Simulation summary

Crystal; Space group; Case; Theory; Result
Zn₃CdSSe₂Te; P1; -; r2SCAN meta-GGA; "lowest optical phonon at the zone centre (negative if imaginary) 59.59 cm⁻¹; mean electronic relative permittivity 6.617; long-wavelength refractive index (mean over directions) 2.572"
TaNb₂Mo₅; I4/mmm; under biaxial strain of -0.5% in the (001) plane; PET-OMat-S (machine-learned potential); lowest optical phonon at the zone centre (negative if imaginary) 124.0 cm⁻¹
Sr₂ZrSnO₆; Pm; -; HSE06 hybrid DFT; lowest optical phonon at the zone centre (negative if imaginary) 56.18 cm⁻¹
ScAgCuIn; F4̄3m; under biaxial strain of +2% in the (001) plane; DFT (PBEsol); lowest optical phonon at the zone centre (negative if imaginary) 101.7 cm⁻¹
cubic BaOsO₃; -; at a pressure of 16 GPa; CHGNet 0.3.0 (machine-learned potential); lowest optical phonon at the zone centre (negative if imaginary) 57.82 cm⁻¹
Ba₃MgO₄; Cmmm; -; PBEsol+D3; lowest optical phonon at the zone centre (negative if imaginary) -182.5 cm⁻¹
Ti2HfVGe2; P-4m2; -; PET-MAD-S 1.6 (machine-learned potential); lowest optical phonon at the zone centre (negative if imaginary) 108.3 cm⁻¹
CaGaAlS₄; P4/nbm; using the SrGaAlS₄ cell parameters; CAM-B3LYP; lowest optical phonon at the zone centre (negative if imaginary) 17.30 cm⁻¹
LaLuTa₂O₈; C2; -; DFT (PBEsol); lowest optical phonon at the zone centre (negative if imaginary) 97.26 cm⁻¹
Er2CuAu; Fm-3m; -; DFT (PBEsol); lowest optical phonon at the zone centre (negative if imaginary) 71.77 cm⁻¹
1T-NbTe₂; -; -1.5% [11̄00] uniaxial strain, lateral dimensions fixed; r2SCAN+D3(BJ); lowest optical phonon at the zone centre (negative if imaginary) 112.5 cm⁻¹
AuNi₂In; I4̄m2; -; PET-OMat-S (machine-learned potential); lowest optical phonon at the zone centre (negative if imaginary) 108.2 cm⁻¹
TaMoNiAl; F4̄3m; -; HSE06 hybrid DFT; lowest optical phonon at the zone centre (negative if imaginary) 176.7 cm⁻¹
Sr₂CaPd₃Si₆; C2/m; -; DFT (PBEsol); lowest optical phonon at the zone centre (negative if imaginary) 69.11 cm⁻¹
Sc₂PBi; P6₃/mmc; at a pressure of 1 GPa; r2SCAN meta-GGA; lowest optical phonon at the zone centre (negative if imaginary) 59.54 cm⁻¹
VFeCoGe; F4̄3m; using the VFeCoSi cell parameters; SevenNet-l3i5 (machine-learned potential); lowest optical phonon at the zone centre (negative if imaginary) 83.82 cm⁻¹